compound, case, method, remark, result
amorphous phase of InGaZnO₄ (270 K/ps quench), "In atom (bonded to 5 O; to 4 O without the defect; 2.85 Å from the defect) at interstitial H (charge -1; as a hydroxyl; nearest metals Ga at 2.4 Å, In at 2.5 Å, Zn at 2.5 Å, In at 2.8 Å and In at 2.8 Å)", DFT (r2SCAN), "not checked against measurements; a learned potential made the glass; metals trap two of the electrons, and in HSE06 such forms are almost never as stable as charge +1; includes a lasting rearrangement of the glass; without the cell's charged background, about 0.2 eV higher per unit of positive charge; with the core hole its sign may differ", initial-state In 1s binding-energy shift (relative to its element's mean in the defect-free film) -0.16 eV; initial-state In 1s binding-energy shift (relative to the same atom without the defect) -0.22 eV
"SiO₂(101) (α-cristobalite, 4.9 single silanols/nm²)", "band of the antisymmetric Si-O stretch of O bonded to C and Si (mixed with the skeletal bend at Si bonded to C and three O; one mode per cell) at the reacting site after the step O-H* + Si(nPr)(OMe)3 → O-Si(nPr)(OMe)2* + MeOH, supercell cross-section 1.6 nm²", DFT (PBEsol), not checked against measurements; the product may have lower forms, "infrared intensity (per cell, field normal to the surface) 7.1 km/mol"